Simulation summary

As measured, CaGa2P2 (hexagonal, P63/mmc) has a density of 3.853 g/cm³ (single crystal, 200 K, X-ray density). DFT (PBE) gives calcium gallium phosphide (CaGa₂P₂) (R-3m, no. 166) a density of 3.733 g/cm^3, an average distance from each atom to its closest neighbor of 2.547 Å, a lattice parameter along the a axis of 3.880 Å, a cell length c of 24.71 Å and a ⟨d⟩ from the P site to its 3 NNs of 2.451 Å.

DFT (PBE) gives barium bismuth tantalum sulfide (Ba₂BiTaS₆) (R-3, no. 148) an average volume per atom of 26.7 Å3/atom.